Ba4Sn2TiRuO12 (space group I4/mmm)
functional: PBEsol
density: 6.976 g/cm³
average distance from each atom to its closest neighbor: 2.168 Å
a: 5.742 Å
c: 16.29 Å
mean bond length at the Ti site for 6-fold coordination: 1.998 Å
mean bond length at the Ru site for 6-fold coordination: 2.022 Å

Sc₂Al₂SiO₈ (space group C2/m)
functional: PBEsol
hole effective mass (harmonic mean over directions): 1.823 mₑ